{"compound": "silicon-I", "system": "Au_Si–C_Si, charge 0, spin 1/2, about Cs symmetry, nucleus: Si with 4 Si at 2.35 to 2.37 Å, 3.88 Å from the atom with the most spin, mean of 2 alike", "method": "DFT-HSE06", "atomic spin population (Voronoi partitioning) [electrons]": 0.034, "s-projected spin magnetization within the atom's PAW sphere [electrons]": 0.003, "l = 1 component of the spin population in the atom's PAW sphere [electrons]": 0.014, "d-orbital spin population in the atom's PAW sphere [electrons]": 0.001}